compound	case	theory	remark	⁶⁷Zn quadrupole coupling constant (C_Q) [MHz]
amorphous InGaZnO₄ with a low mass density of 4.75 g cm⁻³	Zn atom (bonded to 3 O; to 4 O without the defect; 2.55 Å from the defect) at an O vacancy holding two H (charge +2; as one H on metal and a hydroxyl; the missing O was bonded to 2 In and 1 Zn; nearest metals In at 2.0 Å, Zn at 2.5 Å, Zn at 2.8 Å, Zn at 3.7 Å and Ga at 4.0 Å)	HSE06 on r²SCAN geometries	such values missed their lab check; a learned potential made the glass; includes a lasting rearrangement of the glass	57.8